CuC$_{10}$N$_4$H$_4$S$_4$Cl$_2$ (P$\bar{1}$); r²SCAN+rVV10; average frequency weighted by the Cu partial VDOS: 163 cm-1; average frequency weighted by the C partial VDOS: 835 cm-1; average frequency weighted by the N partial VDOS: 703 cm-1; average frequency weighted by the H partial VDOS: 1676 cm-1; average frequency weighted by the S partial VDOS: 319 cm-1; average frequency weighted by the Cl partial VDOS: 160 cm-1
KRbS (Pnma); r²SCAN+rVV10; average frequency weighted by the Rb partial VDOS: 67 cm-1; average frequency weighted by the K partial VDOS: 126 cm-1; average frequency weighted by the S partial VDOS: 155 cm-1
VSnO$_2$ (C2/m); r²SCAN+U; average frequency weighted by the Sn partial VDOS: 106 cm-1; average frequency weighted by the V partial VDOS: 272 cm-1; average frequency weighted by the O partial VDOS: 401 cm-1
NiGe$_3$P$_4$ (I$\bar{4}$2m); DFT (r2SCAN); average frequency weighted by the Ni partial VDOS: 213 cm-1; average frequency weighted by the Ge partial VDOS: 189 cm-1; average frequency weighted by the P partial VDOS: 319 cm-1
Sc3Ga5O12 (Ia-3d); DFT (r2SCAN); average frequency weighted by the Sc partial VDOS: 227 cm-1; average frequency weighted by the Ga partial VDOS: 255 cm-1; average frequency weighted by the O partial VDOS: 463 cm-1
CrGaCoO$_4$ (P4$_1$22); r²SCAN+U; average frequency weighted by the Co partial VDOS: 214 cm-1; average frequency weighted by the Ga partial VDOS: 236 cm-1; average frequency weighted by the Cr partial VDOS: 328 cm-1; average frequency weighted by the O partial VDOS: 482 cm-1
cubic Laves phase Cr$_2$Nb; DFT (r2SCAN); average frequency weighted by the Nb partial VDOS: 171 cm-1; average frequency weighted by the Cr partial VDOS: 235 cm-1
Y$_2$Se$_3$ (Fddd); r²SCAN+rVV10; average frequency weighted by the Y partial VDOS: 145 cm-1; average frequency weighted by the Se partial VDOS: 138 cm-1
OsPS (P21/c); DFT (r2SCAN); average frequency weighted by the Os partial VDOS: 178 cm-1; average frequency weighted by the P partial VDOS: 365 cm-1; average frequency weighted by the S partial VDOS: 375 cm-1
Sn$_3$Ge (P$\bar{4}$m2); DFT (r2SCAN); DOS-weighted average phonon frequency ω$_{av}$: 134 cm-1; first-moment Debye temperature: 258 K; largest gap in the phonon spectrum: 0 cm-1; zero-point energy correction: 25.0 meV per atom; specific isochoric heat capacity c$_v$ at T = 298 K: 0.223 J/(g K)
CuBi$_5$S$_8$ (C2); DFT (r2SCAN); average frequency weighted by the Bi partial VDOS: 72 cm-1; average frequency weighted by the Cu partial VDOS: 101 cm-1; average frequency weighted by the S partial VDOS: 203 cm-1
Zr$_8$C$_5$N$_3$ (R$\bar{3}$m); DFT (r2SCAN); average frequency weighted by the Zr partial VDOS: 207 cm-1; average frequency weighted by the C partial VDOS: 545 cm-1; average frequency weighted by the N partial VDOS: 448 cm-1